Computed values

crystal; space group; method; interband ε2 (3 eV); interband ε2 (5 eV)
rhombohedral intermetallic In₈GaSn₆; R3̄; r²SCAN; 9.5; 1.9